DFT results

1. cubic Li3Bi, +2.4% (001) biaxial strain, out-of-plane dimension fixed: PBEsol (remark: without LO-TO splitting) ω_max(Γ) 308 1/cm
2. TiGeSi (space group F222): PBEsol (remark: doubtful: it includes the strain energy of another functional's geometry) ΔH_f -0.57 eV/atom
3. β′-AgZn (space group Pm-3m), +2.25% uniaxial strain along [110], other dimensions held: PBEsol (remark: doubtful: the k-mesh, or the interpolation on it, may be too coarse) average nearest-neighbor distance ⟨d_NN⟩ 2.698 Å, minimum first-shell distance around Ag 2.698 Å, first-shell Ag bond distance (max.) 2.738 Å
4. alpha-NaOH, (001) biaxial strain, ε = +4.5%: HSE06@PBE calculated smallest direct gap 4.483 eV
5. BaSrTi2O6 (space group Fm-3m): PBEsol (remark: doubtful: it includes the strain energy of another functional's geometry) ΔH_f -3.20 eV/atom
6. Sr2ZnH6 (space group I4/mmm): r2SCAN (remark: doubtful: it includes the strain energy of another functional's geometry) ΔH_f -0.45 eV/atom
7. monoclinic WO3 (space group P21/c), (001) biaxial strain, ε = +2%: PBEsol (remark: doubtful) electron band mass 0.33 m_0 [experiment: unstrained WO3 (P21/c): electron mass 0.9 m_e (298 K, approximate value)]
8. GaB5N5P (space group P3m1): LDA mean atomic volume 9.8 Å³/atom